compound; case; functional; remark; result
reaction Mo(Cp)* → Mo* + (Cp)* on Mo(110); -; harmonic transition-state theory on rev-vdW-DF2; "this method missed its lab check on barriers; an adsorbate's ring lies on the surface, and has nearly left its metal"; "log10 of the forward rate constant in s⁻¹ (200 °C) 11.0; log10 of the forward rate constant in s⁻¹ (300 °C) 11.3; log10 of the forward rate constant in s⁻¹ (400 °C) 11.5"
the reaction CH3N(CH3)CH2CH2N* → CH3N(CH2)CH2CH2N* + H* on Co/Si-terminated CoSi2(110); -; harmonic transition-state theory on rev-vdW-DF2; this method missed its lab check on barriers; "log10 of the forward rate constant in s⁻¹ (200 °C) 4.5; log10 of the forward rate constant in s⁻¹ (300 °C) 6.1; log10 of the forward rate constant in s⁻¹ (400 °C) 7.3; log10 of the backward rate constant in s⁻¹ (300 °C, per site at unit coverages) 6.7"
Mo(CO)₄(ads) → Mo(CO)₃(ads) + CO(ads) on Mo/Si-terminated t-MoSi₂(110); -; harmonic transition-state theory on RPBE//rev-vdW-DF2; a ligand is bound by another atom than usual; "log10 of the forward rate constant in s⁻¹ (200 °C) 13.0; log10 of the forward rate constant in s⁻¹ (300 °C) 13.1; log10 of the forward rate constant in s⁻¹ (400 °C) 13.1"
surface reaction CH₃CH₂OH_ads → CH₃CH₂O_ads + H_ads on Ru(0001) with 2.0 × 10¹⁴ cm⁻² of preadsorbed CH₂CHCHCH₂; simulation cell of 1.02 nm² in the surface plane; harmonic transition-state theory on optB88-vdW//rev-vdW-DF2; the same calculation in rev-vdW-DF2 missed its lab check on clean surfaces' barriers; "log10 of the forward rate constant in s⁻¹ (200 °C) 8.8; log10 of the forward rate constant in s⁻¹ (300 °C) 9.5; log10 of the forward rate constant in s⁻¹ (400 °C) 10.0; log10 of the backward rate constant in s⁻¹ (300 °C, per site at unit coverages) 3.0"
SiCl₄* dissociation into SiCl₃* and Cl* on Si-terminated TaSi₂(10-12) with 6.5 preadsorbed I atoms per nm²; simulation cell of 1.53 nm² in the surface plane; harmonic transition-state theory on r2SCAN+rVV10//rev-vdW-DF2; "the same calculation in rev-vdW-DF2 missed its lab check on clean surfaces' barriers; the surface itself rearranges; an adsorbed state may be short-lived; the barrier may be too high, as the path starts above the reactants' lowest state; the layer rearranges into a higher form than its reference, and a lower one may exist; the search may have missed a lower arrangement of the layer; DFT didn't follow the whole path; may be too fast, as any rise to the separated fragments isn't counted"; "log10 of the forward rate constant in s⁻¹ (200 °C) -22.9; log10 of the forward rate constant in s⁻¹ (300 °C) -16.8; log10 of the forward rate constant in s⁻¹ (400 °C) -12.5"
reaction Rh(CH2CHCH2)(CO)2* → Rh(CH2CCH2)(CO)2* + H* on Si-terminated MnP-type RhSi(011) (axes b < a < c) precovered with 3.8 N(CH3)2 per nm²; simulation cell of 1.58 nm² in the surface plane; harmonic transition-state theory on optB88-vdW//rev-vdW-DF2; "the same calculation in rev-vdW-DF2 missed its lab check on clean surfaces' barriers; the barrier may be too low, as DFT didn't follow the whole path; may be too fast, as any rise to the separated fragments isn't counted"; "log10 of the forward rate constant in s⁻¹ (200 °C) -3.2; log10 of the forward rate constant in s⁻¹ (300 °C) -0.2; log10 of the forward rate constant in s⁻¹ (400 °C) 1.9; log10 of the reaction probability per collision from the gas (300 °C, if the layer doesn't block it) -2.7"
the reaction Ti(CH3)2Cp2* → Ti(CH3)Cp2* + CH3* on Si-terminated C54-TiSi2(111) precovered with 13.2 H per nm²; 1.82 nm² cell; harmonic transition-state theory on rev-vdW-DF2; "this method missed its lab check on clean surfaces' barriers; the surface itself rearranges; the layer rearranges into a lower form than its reference; the layer has a lower arrangement that the search missed; counts from the reactant's rearranged layer; the top may be too high, as its layer is in a higher form than the reactant's; the search may have missed a lower arrangement of the layer; may include a further rebuilding of the surface; only an estimate, as no saddle converged; may be too fast, as any rise to the separated fragments isn't counted"; "log10 of the forward rate constant in s⁻¹ (200 °C) 2.7; log10 of the forward rate constant in s⁻¹ (300 °C) 4.3; log10 of the forward rate constant in s⁻¹ (400 °C) 5.4"
*SiHF → *SiF + *H on Mo₅Si₃(110) (Si-terminated); -; harmonic transition-state theory on optB88-vdW//rev-vdW-DF2; "the same calculation in rev-vdW-DF2 missed its lab check on barriers; the barrier may be too low, as DFT didn't follow the whole path"; "log10 of the forward rate constant in s⁻¹ (200 °C) 5.9; log10 of the forward rate constant in s⁻¹ (300 °C) 7.1; log10 of the forward rate constant in s⁻¹ (400 °C) 7.9; log10 of the backward rate constant in s⁻¹ (300 °C, per site at unit coverages) 5.8"
decomposition of surface-bound Mo(CO) to surface-bound Mo and CO on Mo/N-terminated β-Mo₂N(001); -; harmonic transition-state theory on rev-vdW-DF2; "this method missed its lab check on barriers; an earlier saddle may be higher"; "log10 of the forward rate constant in s⁻¹ (200 °C) 10.7; log10 of the forward rate constant in s⁻¹ (300 °C) 11.2; log10 of the forward rate constant in s⁻¹ (400 °C) 11.5; log10 of the backward rate constant in s⁻¹ (300 °C, per site at unit coverages) 11.0"
WOF₄(ads) → WF₄(ads) + O(ads) on WSi₂(112) (tetragonal, Si termination, Cl precoverage 6.4 nm⁻²); simulation cell of 1.24 nm² in the surface plane; harmonic transition-state theory on optB88-vdW//rev-vdW-DF2; "the same calculation in rev-vdW-DF2 missed its lab check on clean surfaces' barriers; the surface itself rearranges; the layer has a lower arrangement that the search missed; the saddle has no imaginary mode on a rigid slab; may include a further rebuilding of the surface; may be too fast, as any rise to the separated fragments isn't counted"; "log10 of the forward rate constant in s⁻¹ (200 °C) -7.3; log10 of the forward rate constant in s⁻¹ (300 °C) -4.1; log10 of the forward rate constant in s⁻¹ (400 °C) -1.8"
reaction H2* → 2 H* on Si-terminated PtSi(011) (axes b < a < c) precovered with 12.7 Pt per nm²; simulation cell of 1.58 nm² in the surface plane; harmonic transition-state theory on r2SCAN+rVV10//rev-vdW-DF2; "the same calculation in rev-vdW-DF2 missed its lab check on clean surfaces' barriers; the surface itself rearranges; the layer rearranges into a lower form than its reference; it may split as it lands; the layer has a lower arrangement that the search missed; counts from the reactant's rearranged layer; the layer is metastable"; "log10 of the forward rate constant in s⁻¹ (200 °C) 13.0; log10 of the forward rate constant in s⁻¹ (300 °C) 13.1; log10 of the forward rate constant in s⁻¹ (400 °C) 13.1"
reaction HfCpCl3* → HfCl3* + (Cp)* on Si-terminated HfSi(210) (axes b < c < a); -; harmonic transition-state theory on r2SCAN+rVV10//rev-vdW-DF2; "the same calculation in rev-vdW-DF2 missed its lab check on barriers; DFT didn't follow the whole path"; "log10 of the forward rate constant in s⁻¹ (200 °C) 5.1; log10 of the forward rate constant in s⁻¹ (300 °C) 6.6; log10 of the forward rate constant in s⁻¹ (400 °C) 7.6; log10 of the backward rate constant in s⁻¹ (300 °C, per site at unit coverages) 5.3; log10 of the reaction probability per collision from the gas (300 °C) 0.0"